Compound, Theory, net atomic charge of Ti in the first product by Hirshfeld partitioning [e], Newly formed Si–Cl bond distance in product 2 [angstrom], Mayer bond order (MBO) of the newly formed Si–Cl bond in the second product, Hirshfeld charge at the Si center of the second product [e]
Ti(CH3)Cl2 + SiCl4 abstraction channel of the gas-phase Ti(CH3)Cl3 + SiCl3 reaction, ωB97X-D3(BJ), 0.52, 2.02, 1.25, 0.34